DFT results

Within r2SCAN+rVV10, a surface Mg atom (bonded to 5 O, and to O of the adsorbate; 0.1 Å above the adsorbate-free surface's top heavy atom) beside intact adsorbed acetic acid on bare MgO (100) substrate (coverage 0.71 × 10¹⁴ cm⁻²) (remark: at best metastable, as a reacted form is lower) is found to have a minimum bond distance r_min(Mg–O) of 2.11 Å, a Mg-O bond length (max) of 2.20 Å and a surface–adsorbate Mg–O bond length of 2.17 Å.